reaction Rh(chd)* + O* → Rh(cyclo[CH2CHCHCHCHCH])* + OH* on Rh(111), chd: 1,3-cyclohexadiene; harmonic transition-state theory on rev-vdW-DF2 (remark: this method missed its lab check on barriers); log₁₀(k1/s⁻¹), forward step, per site with θ = 1 for each adsorbed reactant, T = 200 °C: 3.9; log₁₀(k1/s⁻¹), forward step, per site with θ = 1 for each adsorbed reactant, T = 300 °C: 5.5; log₁₀(k1/s⁻¹), forward step, per site with θ = 1 for each adsorbed reactant, T = 400 °C: 6.6; log₁₀(k_−1/s⁻¹), reverse step, per site with θ = 1 for each reacting adsorbate, T = 300 °C: 4.1
monoclinic ZrO2 (P21/c), Al-vacancy pair (Al_Zr–V_O), defect charge +1, O site with CN = 3, host d(O–Zr) = 2.05–2.16 Å; DFT (r2SCAN); Bader effective charge of an individual Zr atom at a distance of 3.1 Å from the defect center: 2.62 e; Bader effective charge of an individual Zr atom at a distance of 3.2 Å from the defect center: 2.66 e; O Bader charge averaged over 2 atoms located 3.3 Å from the center of the defect: -1.33 e; Bader effective charge of an individual Zr atom at a distance of 3.3 Å from the defect center: 2.60 e; O Bader charge averaged over 2 atoms located 3.6 Å from the center of the defect: -1.33 e; Bader effective charge of an individual O atom at a distance of 3.7 Å from the defect center: -1.33 e
(101) surface of α-cristobalite SiO2 with Si-CH3 groups at a coverage of 4.9 nm⁻², Cl atom (bonded to Al) of intact adsorbed AlMe2Cl, θ = 0.61 nm⁻²; r2SCAN ΔSCF on r2SCAN+rVV10 geometries (remark: its lab check passed, but had no case like this); Cl 2p3/2 BE (vs. E_vac of the adsorbate-free surface, one-point calibration to experiment): 203.31 eV
gas-phase fragmentation of the C2F3I⁻ anion to C2F3⁻ and atomic iodine, parent molecule: trifluoroiodoethylene; ωB97M-V//ωB97X-D3(BJ) (remark: not checked against measurements); ΔE_diss(0 K): 1.42 eV
surface-bound SiBr2Cl2 on silicon-terminated TaSi2(10-12); detailed balance with unit sticking on r2SCAN+rVV10//rev-vdW-DF2 (remark: the same calculation in rev-vdW-DF2 missed its lab check on binding energies); desorption rate constant at 200 °C, log10(k/s⁻¹): 12.4; desorption rate constant at 300 °C, log10(k/s⁻¹): 13.1; desorption rate constant at 400 °C, log10(k/s⁻¹): 13.6
3C-SiC, carbon divacancy (V_C–V_C), 3C polytype, charge +1, spin 1/2, about Cs symmetry, nucleus: C with 4 Si at 1.87 to 2.02 Å, 3.43 Å from the atom with the most spin, mean of 2 alike; hybrid DFT (HSE06); isotropic HFCC for ¹³C: 38.3 MHz; ¹³C anisotropic hyperfine parameter b (A∥ = a + 2b): 4.53 MHz; N↑ − N↓ in the atom's Voronoi cell: 0.048 electrons; s-projected spin magnetization within the atom's PAW sphere: 0.006 electrons; local p-channel spin population (PAW-sphere projection): 0.025 electrons
layer of O adatoms on the (110) surface of CoAl with mixed Al-Co termination, surface cell area 0.91 nm²; rev-vdW-DF2 (remark: the surface itself rearranges; at best metastable in rev-vdW-DF2; the program warned about an electronic state; may be far too high, as forms that rebuild the surface were set aside); work function at a coverage of 15.4 per nm²: 5.39 eV; average Bader charge per adsorbate at a coverage of 15.4 nm⁻²: -1.50 e
amorphous InGaZnO4 with 6.9 OH groups per square nanometer, reaction O-GaEt2* + H2O → O-GaEt(OH)* + C2H6 (co-reactant's ligand exchange; following O-H* + GaEt3 → O-GaEt2* + C2H6; the grafted Ga is bonded to two O of the surface), 1.16 nm² surface cell; r2SCAN+rVV10 (remark: this method missed its lab check on barriers; a lower path may exist; one patch of a glass that a learned potential made); transition-state energy relative to the separated reactants: 0.36 eV; Eb,rev referenced to the adsorbed products: 1.54 eV
gaseous Rh(hfac)(C2H4)2, hfac: hexafluoroacetylacetonato; PBE0-D3(BJ); total dipole moment: 2.38 D; HOMO energy, E_HOMO: -6.69 eV; computed ε_LUMO − ε_HOMO: 4.06 eV; E_ZPVE: 466.1 kJ/mol; standard-state entropy at 298 K: 573 J/(mol K); calculated harmonic wavenumber of the strongest IR absorption band: 1239 1/cm
gas-phase fragmentation of the InF2I⁻ anion to InF2⁻ and atomic iodine; ωB97M-V//ωB97X-D3(BJ) (remark: not checked against measurements); ΔE_diss(0 K): 1.78 eV
gaseous InH3(OMe2), name: (dimethyl ether)trihydridoindium; CCSD(T)//ωB97X-D3(BJ) (remark: not checked against measurements; DFT may falsely share the charge between the ion's pieces); adiabatic IE with rearrangement upon ionization: 8.59 eV
gas-phase reaction HfEt3 → HfEt2 + Et; r2SCAN-D4//PBE0-D3(BJ) (remark: not checked against measurements); bond dissociation enthalpy at 298 K: 274.7 kJ/mol
the gas-phase dissociation P(O)H⁻ → PH⁻ + O; ωB97M-V//ωB97X-D3(BJ) (remark: not checked against measurements); ΔE_diss(0 K): 5.91 eV
amorphous In-Ga-Zn oxide (In:Ga:Zn = 2:1:3), O atom (bonded to 1 In and 2 Zn; to 1 In, 1 Ga and 2 Zn without the defect; 3.82 Å from the defect) at an O vacancy holding one H (charge -1; as H on metal; the missing O was bonded to 1 In, 1 Ga and 2 Zn; nearest metals In at 1.9 Å, Ga at 1.9 Å, Zn at 2.4 Å, Zn at 2.4 Å and Zn at 3.4 Å); LAK on r2SCAN geometries (remark: such values missed their lab check; a learned potential made the glass; it may ionize in a larger cell; metals trap two of the electrons, and in HSE06 such forms are almost never as stable as charge +1); C_Q(¹⁷O): 2.44 MHz
HfO2 (Pca21), vacancy of Hf, in its lowest form at each charge; hybrid DFT (HSE06) (remark: a doubtful state; not checked against measurements); trap level Et − Ev (4-/2-): 2.02 eV
surface-bound Ti(C2H5)Cl3 on aluminum-terminated Al3Ti(110); RPBE//rev-vdW-DF2 (remark: the same calculation in rev-vdW-DF2 missed its lab check); energy of formation from Ti(s), CH4(g), HCl(g) and H2(g): -2.72 eV
Ru(0001) with 6.0 Cl/nm² on the terrace, etch step *RuCl + *Cl → RuCl2(g) (the Ru is an adatom, and takes Cl from the terrace), 1.01 nm² surface cell; rev-vdW-DF2//r2SCAN+rVV10 (remark: not checked against measurements; its electronic state is in doubt); activation energy Ea: 0.18 eV; reverse barrier height referenced to the adsorbed products: 0.09 eV
rock salt AlN with Sc on 58.3% of the cation sites, stress-free, one quasi-random Sc28Al20N48 cell; r2SCAN+rVV10 (remark: the same calculation in HSE06 missed its lab check); computed band gap (counting any defect levels): 1.1 eV
gaseous trichloro(propyl)silane (Si(nPr)Cl3), Si atom (bonded to C and 3 Cl), isolated molecule; RPBE ΔSCF on r2SCAN+rVV10 geometries; Si 2p3/2 CEBE (vs. vacuum, calibrated to one measured line): 108.68 eV; EB(Si 2p3/2) − EB(Si 2p3/2 of Si bonded to 4 H in gas-phase SiH4): 1.58 eV
Sr-doped m-Hf0.75Zr0.25O2 (P21/c), 6.25 cat% Sr, with 3.12% compensating O vacancies, unstressed, disorder represented by a single Hf23Zr7Sr2O62 quasirandom cell; hybrid DFT (HSE06) (remark: not checked against measurements); short lattice constant of the pseudocubic cell: 5.143 Å; middle pseudocubic lattice parameter: 5.221 Å; longest pseudocubic lattice parameter: 5.323 Å
corundum (Al2O3), N-for-O substitution, charge 0, spin 1/2, about C2 symmetry, nucleus: Al with 5 O at 1.84 to 2.02 Å and 1 N at 2.02 Å, 2.02 Å from the atom with the most spin, mean of 2 alike; DD-PBE0 on HSE06 geometries (remark: the isotropic part lacks core polarization); ²⁷Al Fermi contact coupling A_iso: 5.59 MHz; ²⁷Al anisotropic hyperfine constant b (A∥ = a + 2b): 3.80 MHz
one Co atom on free-standing monolayer 1H-WSe2 with one W vacancy; r2SCAN+rVV10 (remark: this method missed its lab check); maximum binding energy over all sites, relative to the free atom (positive = bound): 7.29 eV; energy relative to bulk Co at its deepest site: -2.39 eV; ΔE_min (ref. adatom on pristine sheet): -5.57 eV
formation of Zn(SiH2Cl)Cl from ZnCl2 and SiH2 via gas-phase insertion; ωB97X-D3(BJ); distance in the product between the formerly bonded Zn and Cl atoms: 3.57 Å; Mayer bond order of the broken Zn-Cl bond in the product: 0.04; Zn-Si distance in the product (new bond): 2.34 Å; Zn-Si Mayer BO (bond formed, product): 0.94; Si-Cl distance in the product (new bond): 2.07 Å; Si-Cl Mayer BO (bond formed, product): 1.10
bare Cu(111) substrate, ordered monolayer of the alcohol C12H26O (R-OH → RO* + ½ H2, R = dodecyl), molecular coverage 4.55 nm⁻², 1 per periodic cell; optB88-vdW on rev-vdW-DF2 geometries (remark: this kind of calculation missed its lab check; such changes were mostly too negative; noisy by about 0.05 eV); coating-induced work function change: -1.56 eV